CuInNO (#26)
functional: TASK
density of states within about 0.2 eV of the Fermi level: 0.520 states/eV per atom

Al3BP3Sb (#25)
functional: DFT-PBEsol
energy of formation: -0.15 eV per atom

Cd4Se5Sn (#139), -2% uniaxial strain along [110]
functional: PET-MAD-S 1.6 (machine-learned potential)
lowest optical phonon at the zone centre (negative if imaginary): 30.11 cm⁻¹

AlGa2LaO6 (#148)
functional: r²SCAN+D3(BJ)-ATM
volume: 12.3 Å³ per atom

Ag5Au (#47)
functional: DFT-r2SCAN
remark: doubtful: the k-mesh, or the interpolation on it, may be too coarse
lattice constant a: 2.897 Å
lattice constant b: 4.136 Å
lattice constant c: 8.665 Å

Al4BiGaP4 (#160)
functional: PET-OMat-S (machine-learned potential)
volume: 22.9 Å³ per atom

ScAlSe2O6F2 (Pm)
functional: r²SCAN+D3(BJ)-ATM
mean electron mass: 1.60 electron masses

Cl6CsInTl2 (#146)
functional: PET-OMat-S (machine-learned potential)
volume: 36.9 Å³ per atom

As4PdSr3 (#71), +1.2% biaxial strain in the (001) plane
functional: DFT-HSE06
energy relative to the unstrained cell: 2.275 meV/atom
mean in-plane stress, positive in tension: 1.110 GPa

Ba4OP2 (#64), -1% biaxial strain in the (001) plane
functional: r²SCAN+SOC
volume: 31.6 Å³ per atom

Bi2Cr3 (#166)
functional: PET-OMat-S (machine-learned potential)
energy of formation: 0.46 eV per atom

EuLaPo2 (#123), +2.25% shear strain between [001] and [100]
functional: DFT-HSE06
theoretical band gap: 0.00 eV

InMn2Rh (#216), on the lattice of Mn2CoIn
functional: DFT-PBEsol
net moment: 1.73 μB per atom

alpha-zirconium monosilicide (#62)
functional: DFT-HSE06
energy of formation: -1.04 eV per atom
measured: formation enthalpy -37 kcal/mol (FeB type, 298 K)

Rb2ZnGeSe4 (I-42m)
functional: DFT (LDA)
lowest optical phonon at the zone centre (negative if imaginary): 57.56 cm⁻¹

AlInTe3 (#161)
functional: DFT-r2SCAN
remark: without LO-TO splitting
top optical phonon: 244 cm⁻¹

Cd3S4SeZn2 (#8)
functional: DFT-r2SCAN
volume: 23.5 Å³ per atom

Ag4ZnCuAl2 (Cmmm)
functional: DFT-PBEsol
density: 8.432 g/cm³
mean distance to the nearest neighbour: 2.694 Å
lattice constant a: 6.153 Å
lattice constant b: 6.182 Å
lattice constant c: 6.362 Å
mean distance from the Ag site to its 12 nearest neighbours: 2.827 Å

MgScHf (I4mm)
functional: HSEsol
density of states within about 0.2 eV of the Fermi level: 0.414 states/eV per atom
mean Fermi velocity: 4.491 10⁵ m/s

InLuYZn (#139)
functional: DFT-HSE06
energy of formation: -0.48 eV per atom

Ga2Al4N5P (P3m1), +1.5% biaxial strain in the (11-20) plane
functional: r²SCAN+rVV10
density of states within about 0.4 eV of the Fermi level: 0.049 states/eV per atom
energy relative to the unstrained cell: 5.928 meV/atom
mean in-plane stress, positive in tension: 5.249 GPa

BeCd3S2Se2 (#160), +1% biaxial strain in the (10-10) plane
functional: DFT-PBEsol
energy relative to the unstrained cell: 1.356 meV/atom
mean in-plane stress, positive in tension: 0.925 GPa

Sc2Si3 (#43)
functional: TM
remark: doubtful: it includes the strain energy of another functional's geometry
energy of formation: -0.75 eV per atom

CrRu4Ta3 (#229), on the lattice of V3CrRu4
functional: DFT-PBEsol
net moment: 0.44 μB per atom